Calculated properties

When the reaction cyclo[CCCH2CH2CCCH2CH]* → CCH2CH2CCCH2CHC* on Ir(111) is calculated with rev-vdW-DF2 (remark: this method missed its lab check), the barrier height from the adsorbed reactant to the transition state is 1.03 eV. When the reaction Si(CH3)2(N(CH3)2)* → N(CH3)2* + Si(CH3)2* on Mo(110) is calculated with rev-vdW-DF2 (remark: this method missed its lab check), the barrier height from the adsorbed reactant to the transition state is 0.71 eV. We ran rev-vdW-DF2 on the reaction Ru(CH2)* → Ru* + CH2* on Ru(0001) (remark: this method missed its lab check) and found that its barrier height from the adsorbed reactant to the transition state is 0.18 eV. When the reaction CH3NCH2* → CH3NCH* + H* on Si-terminated C49-TiSi2(021) (axes a < c < b) is calculated with rev-vdW-DF2 (remark: this method missed its lab check), the barrier height from the adsorbed reactant to the transition state is 0.59 eV and the ETS relative to the gas-phase reactant is -1.11 eV.